Computed values

Q: What does r2SCAN meta-GGA give for HfW₃N [P4/nmm, tetragonal]?
A: The magnetic moment is 0.00 μB per atom.

Q: What does r²SCAN+rVV10 with independent particles and r²SCAN+rVV10's gap, at long wavelengths give for TlPb2S2Br [C2/m] (gap: own, wavelength: 589, thickness: 500)?
A: The static refractive index in the independent-particle approximation is 3.01 and the static birefringence Δn (IPA) is 0.186.